Q: What does a collision-limit estimate on ωB97M-V//PBE0-D3(BJ) give for the gas-phase reaction SeMe(OtBu) → SeMe + OtBu (remark: not checked against measurements)?
A: The upper-limit estimate of log10(k∞ / s⁻¹) at T = 200 °C is -5.7, the upper-limit estimate of log10(k∞ / s⁻¹) at T = 300 °C is -1.5 and the upper-limit estimate of log10(k∞ / s⁻¹) at T = 400 °C is 1.5.

Q: What does a collision-limit estimate on CCSD(T)//PBE0-D3(BJ) give for the gas-phase reaction BCl(NH2)2 → BCl(NH2) + NH2 (remark: not checked against measurements)?
A: The upper-limit estimate of log10(k∞ / s⁻¹) at T = 200 °C is -39.9, the upper-limit estimate of log10(k∞ / s⁻¹) at T = 300 °C is -29.7 and the upper-limit estimate of log10(k∞ / s⁻¹) at T = 400 °C is -22.5.

Q: What does a collision-limit estimate on PBE0-D3(BJ) give for the gas-phase reaction Cr(iPr-amd)3 → Cr(iPr-amd)2 + iPr-amd (iPr-amd: N,N'-diisopropylacetamidinato) (remark: not checked against measurements)?
A: The upper-limit estimate of log10(k∞ / s⁻¹) at T = 200 °C is -7.3, the upper-limit estimate of log10(k∞ / s⁻¹) at T = 300 °C is -2.1 and the upper-limit estimate of log10(k∞ / s⁻¹) at T = 400 °C is 1.5.

Task: estimate the a collision-limit estimate on CCSD(T)//PBE0-D3(BJ) result for the gas-phase reaction HfMeCl3 → HfCl3 + Me (remark: not checked against measurements).
Answer: upper-limit estimate of log10(k∞ / s⁻¹) at T = 200 °C -17.6, upper-limit estimate of log10(k∞ / s⁻¹) at T = 300 °C -11.5 and upper-limit estimate of log10(k∞ / s⁻¹) at T = 400 °C -7.2

Q: What does a collision-limit estimate on ωB97M-V//PBE0-D3(BJ) give for the gas-phase reaction AsH2(NMe2) → AsH2 + NMe2 (remark: not checked against measurements)?
A: The upper-limit estimate of log10(k∞ / s⁻¹) at T = 200 °C is -5.7, the upper-limit estimate of log10(k∞ / s⁻¹) at T = 300 °C is -1.5 and the upper-limit estimate of log10(k∞ / s⁻¹) at T = 400 °C is 1.4.

Q: What does a collision-limit estimate on PBE0-D3(BJ) give for the gas-phase reaction SbMe2(NEt2) → SbMe2 + NEt2 (remark: not checked against measurements)?
A: The upper-limit estimate of log10(k∞ / s⁻¹) at T = 200 °C is -3.1, the upper-limit estimate of log10(k∞ / s⁻¹) at T = 300 °C is 0.8 and the upper-limit estimate of log10(k∞ / s⁻¹) at T = 400 °C is 3.5.

Task: estimate the a collision-limit estimate on ωB97M(2)//PBE0-D3(BJ) result for the gas-phase reaction Hf(OMe)4(NMe3) → Hf(OMe)4 + NMe3 (remark: not checked against measurements).
Answer: upper-limit estimate of log10(k∞ / s⁻¹) at T = 200 °C 9.7, upper-limit estimate of log10(k∞ / s⁻¹) at T = 300 °C 11.1 and upper-limit estimate of log10(k∞ / s⁻¹) at T = 400 °C 12.2

Q: What does a collision-limit estimate on ωB97M(2)//PBE0-D3(BJ) give for the gas-phase reaction Co(Me-amd)3 → Co(Me-amd)2 + Me-amd (Me-amd: N,N'-dimethylacetamidinato) (remark: not checked against measurements; the functionals disagree widely; far from the other functionals; a ground state's spin is unsure)?
A: The upper-limit estimate of log10(k∞ / s⁻¹) at T = 200 °C is -7.2, the upper-limit estimate of log10(k∞ / s⁻¹) at T = 300 °C is -2.1 and the upper-limit estimate of log10(k∞ / s⁻¹) at T = 400 °C is 1.6.

Q: What does a collision-limit estimate on r2SCAN-D4//PBE0-D3(BJ) give for the gas-phase reaction Ir(MeCp)(chd) → Ir(chd) + MeCp (chd: 1,3-cyclohexadiene) (remark: not checked against measurements)?
A: The upper-limit estimate of log10(k∞ / s⁻¹) at T = 200 °C is -32.8, the upper-limit estimate of log10(k∞ / s⁻¹) at T = 300 °C is -23.3 and the upper-limit estimate of log10(k∞ / s⁻¹) at T = 400 °C is -16.7.

Q: What does a collision-limit estimate on ωB97M-V//PBE0-D3(BJ) give for the gas-phase reaction SiH3(OCH2CF3) → SiH3 + OCH2CF3 (remark: not checked against measurements)?
A: The upper-limit estimate of log10(k∞ / s⁻¹) at T = 200 °C is -32.5, the upper-limit estimate of log10(k∞ / s⁻¹) at T = 300 °C is -23.5 and the upper-limit estimate of log10(k∞ / s⁻¹) at T = 400 °C is -17.2.

Task: estimate the a collision-limit estimate on r2SCAN-D4//PBE0-D3(BJ) result for the gas-phase reaction Cr(nacnac)3 → Cr(nacnac)2 + nacnac (nacnac: N,N'-dimethyl-2,4-pentanediiminato) (remark: not checked against measurements).
Answer: upper-limit estimate of log10(k∞ / s⁻¹) at T = 200 °C -10.5, upper-limit estimate of log10(k∞ / s⁻¹) at T = 300 °C -4.7 and upper-limit estimate of log10(k∞ / s⁻¹) at T = 400 °C -0.6

Task: estimate the a collision-limit estimate on CCSD(T)//PBE0-D3(BJ) result for the gas-phase reaction Ni(CO)2 → Ni(CO) + CO (remark: not checked against measurements; a large T1 diagnostic).
Answer: upper-limit estimate of log10(k∞ / s⁻¹) at T = 200 °C -2.6, upper-limit estimate of log10(k∞ / s⁻¹) at T = 300 °C 0.8 and upper-limit estimate of log10(k∞ / s⁻¹) at T = 400 °C 3.1